amorphous Si3N4 with 4.3×10¹⁴ cm⁻² NH2 and 4.3×10¹⁴ cm⁻² NH, reaction N-H* + Ru(EtCp)2 → N-Ru(EtCp)* + EtCpH (Ru(EtCp)2 = bis(ethylcyclopentadienyl)ruthenium) at a full inhibitor layer of pinacolborane (bound by HBpin + H* → BC6H12O2* + H2; 1.7 per nm²), less one molecule per cell,, 1.16 nm² periodic slab, gas held at 10 Pa by transition-state theory on HSE06-D3(BJ)//r2SCAN+rVV10 (remark: not checked against measurements; its edge-sharing tetrahedra may be unusually reactive; one patch of a glass that a learned potential made; the slab has a lower form; with estimated vibrations) -> Arrhenius parameter Ea for the rate constant from the adsorbed state at 250 °C 2.49 eV, log10[k(250 °C)/s⁻¹] for the adsorbed precursor state reacting -11.1, log10(k_rev/s⁻¹) at 250 °C 10.5, kB T² d ln k_des/dT for the gaseous product at 250 °C 0.87 eV, log10[k_des(product) (s⁻¹)] at 250 °C 10.0, log10 of the reactive sticking probability at 250 °C -19.0
clean Ru(0001) surface, reaction HfCp2Me2 → C12H15Hf* + H* (by C-H scission; HfCp2Me2 = bis(cyclopentadienyl)dimethylhafnium) at a full inhibitor layer of 3-hexyne (bound by hexyne → C6H9* + ½ H2; 3.2 per nm²), less one molecule per cell,, 1.57 nm² periodic slab, gas held at 10 Pa by transition-state theory on rev-vdW-DF2//r2SCAN+rVV10 (remark: not checked against measurements; with estimated vibrations) -> Arrhenius parameter Ea for the rate constant from the adsorbed state at 250 °C 1.59 eV, log10[k(250 °C)/s⁻¹] for the adsorbed precursor state reacting -4.7, log10(k_rev/s⁻¹) at 250 °C 7.6, log10 of the reactive sticking probability at 250 °C -18.7
α-cristobalite SiO2(101) surface with 4.9 OCH3 groups per nm², reaction OMe* + MoOCl4 → Cl* + MoOCl3(OMe), 1.63 nm² periodic slab, gas held at 10 Pa by transition-state theory on rev-vdW-DF2//r2SCAN+rVV10 (remark: this method missed its lab check on sticking probabilities) -> Arrhenius parameter Ea for the rate constant from the adsorbed state at 250 °C 1.24 eV, log10[k(250 °C)/s⁻¹] for the adsorbed precursor state reacting -0.1, log10(k_rev/s⁻¹) at 250 °C 1.7, log10 of the reactive sticking probability at 250 °C -13.7
native oxide of molybdenum, modeled as amorphous MoO3 with 4.1 OH per nm², reaction [C2H3O2]* + MoO2Cl2 → Cl* + [C2H3O2]MoO2Cl* at a full inhibitor layer of acetic acid (bound by AcOH + OH* → C2H3O2* + H2O; 4.1 per nm²), 1.46 nm² periodic slab, gas held at 10 Pa by transition-state theory on r2SCAN+rVV10 (remark: not checked against measurements; a structure isn't fully relaxed; from a constrained structure, not a true saddle; one patch of a glass that a learned potential made; the reference layer relaxed to a lower form; with estimated vibrations) -> Arrhenius parameter Ea for the rate constant from the adsorbed state at 400 °C 0.73 eV, log10 of the pre-exponential factor for the reaction from the adsorbed state in s⁻¹ at 400 °C 13.2, log10[k(400 °C)/s⁻¹] for the adsorbed precursor state reacting 7.7, log10(k_rev/s⁻¹) at 400 °C 6.9, log10 of the site-normalized forward reaction rate in s⁻¹ at 400 °C, treating the reaction as irreversible -0.7
TiN(111) surface with a full O monolayer at bulk-continuation N sites, one in three O present as O-H, reaction O-H* + Hf(NMe2)4 → O-Hf(NMe2)3* + HNMe2 (Hf(NMe2)4 = tetrakis(dimethylamido)hafnium) at a full inhibitor layer of 3-hexyne (bound by hexyne + H* → C6H11*; 3.1 per nm²), 1.62 nm² periodic slab, gas held at 10 Pa by transition-state theory on r2SCAN+rVV10 (remark: not checked against measurements; from a constrained structure, not a true saddle; with estimated vibrations) -> Arrhenius parameter Ea for the rate constant from the adsorbed state at 250 °C 5.52 eV, log10 of the pre-exponential factor for the reaction from the adsorbed state in s⁻¹ at 250 °C 9.9, log10[k(250 °C)/s⁻¹] for the adsorbed precursor state reacting -43.3, log10 of the reactive sticking probability at 250 °C -56.8
Cu(100) + ½ ML Cl (4-fold hollow, c(2×2)), reaction Mo(CO)6 → Mo(CO)5* + CO* (and then CO leaves to the gas), 1.01 nm² periodic slab, gas held at 10 Pa by transition-state theory on r2SCAN+rVV10 (remark: this method missed its lab check on sticking probabilities) -> Arrhenius parameter Ea for the rate constant from the adsorbed state at 250 °C 1.45 eV, log10 of the pre-exponential factor for the reaction from the adsorbed state in s⁻¹ at 250 °C 13.3, log10[k(250 °C)/s⁻¹] for the adsorbed precursor state reacting -0.6, log10(k_rev/s⁻¹) at 250 °C 6.3, log10 of the reactive sticking probability at 250 °C -14.2
clean W(110) surface, reaction Hf(OiPr)4 → C12H27HfO4* + H* (by C-H scission; Hf(OiPr)4 = tetraisopropoxohafnium) at a full inhibitor layer of butanethiol (bound by BuSH → C4H9S* + ½ H2; 6.1 per nm²), less one molecule per cell,, 1.48 nm² periodic slab, gas held at 10 Pa by transition-state theory on optB88-vdW//r2SCAN+rVV10 (remark: not checked against measurements; the reference layer relaxed to a lower form; with estimated vibrations) -> Arrhenius parameter Ea for the rate constant from the adsorbed state at 250 °C 1.31 eV, log10[k(250 °C)/s⁻¹] for the adsorbed precursor state reacting -3.0, log10(k_rev/s⁻¹) at 250 °C 9.1, log10 of the reactive sticking probability at 250 °C -13.8
amorphous HfO2 surface bearing 6.7 OH groups per nm², reaction Hf(NEtMe)4 → HfC12H32N4(H)* (in which the surface's O-H bond parts, with what it took from the surface in brackets; Hf(NEtMe)4 = tetrakis(ethylmethylamido)hafnium) at a full inhibitor layer of trimethoxy(propyl)silane (bound by Si(nPr)(OMe)3 + H* → SiC5H13O2* + CH4O; 2.5 per nm²), less one molecule per cell,, 1.19 nm² periodic slab, gas held at 10 Pa by transition-state theory on HSE06-D3(BJ)//r2SCAN+rVV10 (remark: not checked against measurements; crowded by its periodic images; one patch of a glass that a learned potential made; with estimated vibrations) -> Arrhenius parameter Ea for the rate constant from the adsorbed state at 250 °C 0.45 eV, log10 of the site-normalized forward reaction rate in s⁻¹ at 250 °C, treating the reaction as irreversible -0.4